Q: What does r2SCAN give for the BW₂ (3 1 2) surface [I4/mcm, #140]?
A: The surface energy is 3.50 J/m^2.

Q: What does r2SCAN give for Al₂GeO₁₃SiSnTi₂ [P3, #143]?
A: The volume per atom is 11.4 Å³/atom.